According to optB88-vdW, the point defect Pb_Ga in Ga3Zn3Hf (R-3m) (substituted fraction x = 1/12) has a density of states within about 0.4 eV of the Fermi energy of 0.271 states/eV per atom.